DFT results

Task: estimate the DFT-PBEsol result for the band of the antisymmetric C-H stretch of CH3 bonded to O (2 modes per cell) at the reacting site after the step O-HfCl3* + MeOH → O-HfCl2(OMe)* + HCl (earlier: HfCl4 binds at O-H and loses Cl as HCl) on (101)-oriented alpha-cristobalite SiO2 with 4.9 Q3 Si-OH surface sites per nm² (cell area 1.6 nm²) (remark: not checked against measurements; the product may have lower forms; rough, from few k-points).
Answer: IIR per cell (in-plane, x + y) 16 km/mol